low-density a-InGaZnO₄ (ρ = 4.75 g/cm³), O atom (neighbours Zn at 2.01 Å (which has 4 O), Ga at 2.02 Å (3 O), In at 2.21 Å (5 O), In at 2.21 Å (4 O); 2.51 Å from the defect) at an O vacancy (charge 0; the missing O was bonded to 2 In and 1 Ga; nearest metals Ga at 1.4 Å, In at 1.7 Å, In at 2.3 Å, Ga at 3.3 Å and Zn at 3.8 Å) by HSE06 on r2SCAN geometries (remark: such values missed their lab check; a learned potential made the glass) -> C_Q (e²qQ/h) of ¹⁷O 2.87 MHz, electric field gradient asymmetry parameter 0.66
wurtzite AlN, pair made of a nitrogen vacancy and a carbon-on-nitrogen substitution (V_N–C_N), charge +1, spin 1/2, about Cs symmetry, nucleus: Al with 3 N at 1.84 to 1.90 Å, 3.42 Å from the atom with the most spin by PBEsol on HSE06 geometries -> ²⁷Al nuclear quadrupole coupling constant (NQCC) 20.3 MHz, site spin magnetisation (Voronoi-cell integration) 0.134 electrons
hydroxylated (0001) surface of hexagonal La₂O₃ with 10.0 OH groups per square nanometer, band of the O-H stretch of hydrogen-bonded OH bonded to three La (one mode per cell), 1.2 nm² surface cell by rev-vdW-DF2 (remark: such values missed their lab check in r2SCAN+rVV10; one of several forms of this termination) -> ν̃_harm 2946 cm-1
In–W pair (neutral atoms, isolated), state: lowest found, energy reference: free atoms by scalar-relativistic Hartree-Fock (remark: not checked against measurements; lacks spin-orbit coupling, which matters here) -> E_int at R = 1.1 Å 181.0 eV, E_int at R = 1.2 Å 121.0 eV, E_int at R = 1.3 Å 82.22 eV, E_int at R = 1.4 Å 55.78 eV, E_int at R = 1.5 Å 38.26 eV, E_int at R = 1.6 Å 26.55 eV
bare Ru(0001), O atom (bonded to H and S) of intact adsorbed MeSO3H, coverage 0.99 per nm² by RPBE ΔSCF on r2SCAN+rVV10 geometries (remark: its lab check passed, but had no case like this; at best metastable, as a reacted form is lower) -> BE(O 1s) relative to the Fermi edge with single-line experimental calibration 533.48 eV
PtF₆ + AlCl₃ → PtClF₅ + AlCl₂F (gas-phase ligand exchange) by CCSD(T)//ωB97X-D3(BJ) (remark: not checked against measurements; strong spin-orbit coupling is left out) -> reaction enthalpy ΔHr (298 K) -108.2 kJ/mol
gas-phase reaction AlCl2(NEt2) → AlCl(NEt2) + Cl by r2SCAN-D4//PBE0-D3(BJ) (remark: not checked against measurements) -> bond dissociation enthalpy at 298 K 484.8 kJ/mol
hydroxylated monoclinic ZrO2(001), with 7.5 bridging OH per nm², etch step *Zr + *OH + HCl(g) → *Zr-Cl + H2O(g) (HCl turning OH into H2O), cell area 1.07 nm² by r2SCAN+rVV10 -> HOMO level of the slab before the etch step (E_vac = 0) -7.10 eV, lowest unoccupied level of the slab relative to the vacuum level before reaction -2.71 eV, E_HOMO − E_vac of the slab (after the step, any gaseous product desorbed) -7.01 eV, lowest unoccupied orbital energy ε_LUMO of the slab relative to E_vac (post-step, any volatile product removed) -3.21 eV
non-crystalline In–Ga–Zn oxide with [In]:[Ga]:[Zn] = 1:3:2, O atom (bonded to 3 In and 1 Ga at 1.92 to 2.47 Å), defect-free quenched configuration #1 by r2SCAN (remark: such values missed their lab check; a learned potential made the glass) -> C_Q (e²qQ/h) of ¹⁷O 2.43 MHz, electric field gradient asymmetry parameter 0.85
F-43m phase of GaAs with Al-for-Ga substitution at 6.25% of the Ga positions (doping level 1.4×10²¹ cm⁻³), periodically repeated neutral dopants, lattice constants fixed at the undoped r2SCAN values by r2SCAN (remark: not checked against measurements) -> calculated change in Eg due only to the lattice strain from the dopants -0.003 eV
clean W(110), surface W atom (bonded to H and 10 W, and to C of the adsorbate; level with the adsorbate-free surface's top heavy atom; one of 3 alike) beside intact adsorbed Ru(EtCp)2, at a coverage of 0.88/nm² by RPBE ΔSCF on r2SCAN+rVV10 geometries (remark: its lab check passed, but had no case like this; partly dissociated, with a bond stretched by over 18%) -> BE(W 4f7/2) relative to the Fermi edge with single-line experimental calibration 31.28 eV, W 4f7/2 CLS relative to the substrate component -0.12 eV
amorphous TiO2 with 4.1 OH per nm², reaction Mo(cht)(CO)3 → Mo(cht)(CO)2* + CO (Mo(cht)(CO)3 = tricarbonyl(cycloheptatriene)molybdenum), 1.46 nm² cell, gas at 10 Pa by transition-state theory on optB88-vdW//r2SCAN+rVV10 (remark: r2SCAN+rVV10 missed its lab check on sticking probabilities; one patch of a glass that a learned potential made; with estimated vibrations) -> Arrhenius activation energy referenced to the adsorbed state at 250 °C 1.64 eV, lg(k/s⁻¹) for the reaction starting from the adsorbed state, 250 °C -3.1, log10(k_rev/s⁻¹) at 250 °C 8.5, log10 of the probability of reaction per gas-surface collision at 250 °C -11.0